Calculated properties

compound & symmetry & system & theory & result \\
\hline
orthorhombic Fe$_{2}$RhCo & Cmmm, #65 & +0.5% biaxial strain in the (100) plane & DFT (PBEsol) & longest distance from Rh to its first shell of neighbours 2.887 Å; strain normal to the (100) plane -0.624 % \\
monoclinic rhodium monosilicide & P2$_{1}$/c, #14 & -0.75% biaxial strain in the (001) plane & DFT (PBE) & longest distance from Rh to its first shell of neighbours 3.059 Å; strain normal to the (001) plane 1.025 % \\